According to PBEsol ΔSCF on r2SCAN+rVV10 geometries, an N atom (bonded to 2 C and Si, and to Hf of the surface) of intact adsorbed SiMe3(NMe2) on fluorinated monoclinic HfO2(001), with 7.6 bridging F per nm² (coverage 0.95 per nm²) (remark: its lab check passed, but had no case like this; one of several forms of this termination; the surface is metastable, as it has a lower form) has a N 1s binding energy (referenced to the vacuum level of the adsorbate-free surface, calibrated to one measured line) of 404.74 eV. According to r2SCAN+rVV10, CH-substituted 1T-ZrSe$_2$ single layer, CH on the Se sublattice, free-standing (remark: such values missed their lab check) has a trap level E$_t$ − E$_v$ (+1/-1) of -0.02 eV, a trap depth E$_c$ − E$_t$ (+1/-1) of 0.86 eV and an ε(+1/-1) − E$_{vac}$ of -6.01 eV. According to PBEsol on HSE06 geometries, a Mn-for-Al substitution (MnAl) in w-aluminium nitride (charge +1, spin 3/2, about Cs symmetry, nucleus: Al with 4 N at 1.87 to 1.93 Å, 3.15 Å from the atom with the most spin, mean of 2 alike) (remark: the isotropic part lacks core polarization) has an isotropic hyperfine parameter a for ²⁷Al of 10.3 MHz and a ²⁷Al dipolar hyperfine coupling b (A$_∥$ = a$_{iso}$ + 2b) of 1.00 MHz. At the r2SCAN with semicore states level, an O atom (bonded to 1 In, 1 Ga and 1 Zn at 1.85 to 2.24 Å) in amorphous indium gallium zinc oxide with an atomic ratio of In:Ga:Zn = 1:3:6 (defect-free, quenched sample 6) (remark: such values missed their lab check; a learned potential made the glass) shows an electric quadrupole coupling constant C_Q of the O-17 nucleus of 5.56 MHz. At the r2SCAN ΔSCF on r2SCAN+rVV10 geometries level, a C atom (in C2H5O2; bonded to H, 2 O and C) of reacted acetic acid (turned into C2H5O2 (with H from the slab, on Si)) on α-cristobalite SiO$_2$(101) surface carrying 4.9 Si-H per nm² (coverage 0.61 per nm²) (remark: not checked against measurements; other products may be lower) shows a C 1s BE shift (reference: C attached to C and 2 O in AcOH vapor) of -1.69 eV, an initial-state C 1s binding energy shift with respect to C bound to 2 O and another C in gaseous AcOH of -0.42 eV and a final-state contribution to the C 1s core-level shift relative to C bonded to 2 O and C in gas-phase AcOH of -1.27 eV. According to PBE0-D3(BJ)/SMD//B3LYP-D4 with no outer waters, the aqueous conversion of [CeF4(H2O)3]⁻ (distorted capped trigonal prismatic, doublet) to [CeF4(H2O)]⁻ (trigonal bipyramidal, doublet) (balanced by liquid water) (remark: not checked against measurements) has a standard Gibbs energy change (ΔG°, 25 °C) of -22.5 kJ mol⁻¹. According to r2SCAN+rVV10, polar Pca2₁ HfO$_2$ with cation-site fractions of 6.25% Sr and 12.5% Nb (stress-free, one quasi-random Hf26Nb4Sr2O64 cell) (remark: not checked against measurements) has a mean high-frequency relative permittivity of 4.90. At the HISS level, interstitial H near the interface of SiO2 on the polar faces of GaN (1.5 Å into the amorphous SiO2 from interface 1, the Ga face, (0001), of GaN against SiO2, bonded to 1 O at charge +1, bonded to 1 Ga at charge -1) (remark: one site in one model; shallow levels aren't counted) shows an equilibrium trap charge state with the Fermi level at E$_v$ of GaN of 1 e and a stable charge state at the CBM of GaN of -1 e.